Calculated properties

Q: What does PBE give for a neutral Pt-on-Ni antisite (Pt_Ni) in trigonal NiPtTe₂ (P3̄m1) (pure-element reservoirs, 36-atom supercell) (remark: doubtful)?
A: The energy of formation is 0.1 eV.

Q: What does MACE-MPA-0 (machine-learned potential) give for a neutral vacancy on the N sublattice (V_N) in cubic C₆Cs₂IrLiN₆ (Fm3̄m) (pure-element reservoirs, 32-atom supercell) (remark: doubtful: the cell's symmetry or starting geometry may have kept it from a lower structure)?
A: The energy of formation is 4.2 eV.